When an In atom (bonded to 6 O; 3.33 Å from the defect) at an O vacancy holding one H (charge +1; as H on metal; the missing O was bonded to 1 In and 3 Zn; nearest metals Zn at 1.9 Å, Zn at 2.3 Å, In at 2.6 Å, Zn at 2.9 Å and Ga at 3.2 Å) in amorphous InGaZnO<sub>4</sub> quenched at 270 K/ps is calculated with r2SCAN (remark: such values missed their lab check, which had only other elements; a learned potential made the glass; includes a lasting rearrangement of the glass), the ¹¹⁵In quadrupole coupling C_Q (eQV_zz/h) is 277 MHz and the asymmetry parameter η of the electric field gradient tensor is 0.33.

We ran LAK on r²SCAN geometries on an In atom (bonded to 6 O; 3.99 Å from the defect) at an O vacancy holding one H (charge +1; as H on metal; the missing O was bonded to 3 In; nearest metals In at 2.1 Å, In at 2.1 Å, In at 2.1 Å, Ga at 3.5 Å and In at 3.8 Å) in non-crystalline In–Ga–Zn oxide with [In]:[Ga]:[Zn] = 3:1:1 (remark: such values missed their lab check, which had only other elements; a learned potential made the glass) and found that its ¹¹⁵In quadrupole coupling C_Q (eQV_zz/h) is -206 MHz.

When an In atom (bonded to 4 O; 3.91 Å from the defect) at interstitial H (charge -1; as a hydroxyl; nearest metals Zn at 2.4 Å, Zn at 2.6 Å, Ga at 2.7 Å, In at 2.8 Å and In at 2.8 Å) in non-crystalline In–Ga–Zn oxide with [In]:[Ga]:[Zn] = 4:2:3 is calculated with HSE06 on r²SCAN geometries (remark: such values missed their lab check, which had only other elements; a learned potential made the glass; metals trap two of the electrons, and in HSE06 such forms are almost never as stable as charge +1), the ¹¹⁵In quadrupole coupling C_Q (eQV_zz/h) is -315 MHz.

We ran HSE06 on r²SCAN geometries on an In atom (bonded to 5 O; 2.79 Å from the defect) at interstitial H (charge -1; as H on metal; nearest metals In at 1.8 Å, In at 2.2 Å, In at 2.8 Å, In at 3.4 Å and In at 3.5 Å) in In<sub>2</sub>O<sub>3</sub> in the amorphous state (remark: such values missed their lab check, which had only other elements; a learned potential made the glass; usually not the lowest form at this charge) and found that its ¹¹⁵In quadrupole coupling C_Q (eQV_zz/h) is 159 MHz.

We ran r2SCAN on an In atom (bonded to 5 O; 2.49 Å from the defect) at interstitial H (charge -1; as H on metal; nearest metals In at 1.9 Å, Zn at 1.9 Å, Zn at 2.4 Å, In at 2.5 Å and Ga at 3.2 Å) in non-crystalline In–Ga–Zn oxide with [In]:[Ga]:[Zn] = 5:1:6 (remark: such values missed their lab check, which had only other elements; a learned potential made the glass; usually not the lowest form at this charge) and found that its ¹¹⁵In quadrupole coupling C_Q (eQV_zz/h) is 120 MHz and its asymmetry parameter η of the electric field gradient tensor is 0.72.

When an In atom (bonded to 5 O at 2.07 to 2.40 Å) in non-crystalline In–Ga–Zn oxide with [In]:[Ga]:[Zn] = 2:1:1 (pristine, quenched model 4) is calculated with r2SCAN (remark: such values missed their lab check, which had only other elements; a learned potential made the glass; the sign means little, as η is near 1), the ¹¹⁵In quadrupole coupling C_Q (eQV_zz/h) is 345 MHz and the asymmetry parameter η of the electric field gradient tensor is 0.91.